{"formula": "Zr at the Σ3 (112)[1-10] symmetric tilt grain boundary in fcc Cu", "case": "most stable site, one solute atom per 0.63 nm²", "xc": "r2SCAN meta-GGA", "closest Zr-Cu separation at the solute atom [Å]": 2.59, "Bader charge on the Zr solute atom [e]": 1.62, "site volume of the Zr solute from Voronoi tessellation [Å3]": 14.5}